{"compound": "amorphous indium gallium zinc oxide with an atomic ratio of In:Ga:Zn = 3:1:2", "system": "O atom (bonded to 3 Ga; 2.67 Å from the defect) at interstitial H (charge -1; as H on metal; nearest metals Zn at 1.7 Å, Ga at 1.8 Å, In at 2.6 Å, Ga at 3.2 Å and Zn at 3.2 Å)", "method": "LAK on r2SCAN geometries", "remark": "such values missed their lab check; a learned potential made the glass; usually not the lowest form at this charge", "oxygen-17 quadrupolar coupling C_Q [MHz]": 4.81}
{"compound": "interstitial P in the subsurface of Al/Sc-terminated Al3Sc(111)", "system": "energetically most favourable site 2.15–4.3 Å into the slab, at 1.1 P atoms per square nanometre", "method": "rev-vdW-DF2", "remark": "a host atom moved far off its site; metastable, as a structure with a displaced host atom lies over 1 eV lower", "frozen-host frequency of the lowest-lying of the three vibrational modes of the phosphorus atom [cm⁻¹]": 234, "P local vibrational mode (LVM) frequency, middle of three, host frozen [cm⁻¹]": 235, "vibrational wavenumber of P in the frozen host (highest of its three modes) [cm⁻¹]": 356}
{"compound": "gas-phase dissociation NHiPr → (CH3)2CNH + H", "system": "parent molecule: isopropylaminyl radical", "method": "PBE0-D3(BJ)//ωB97X-D3(BJ)", "remark": "not checked against measurements", "bond strength (BDE, 0 K) [eV]": 1.05}
{"compound": "OAc⁻ formation via Pt atom loss upon electron attachment to gas-phase Pt(OAc)", "method": "PBE0-D3(BJ)//ωB97X-D3(BJ)", "remark": "not checked against measurements; a ground state's spin is unsure", "thermochemical threshold Eth(0 K) [eV]": -0.18}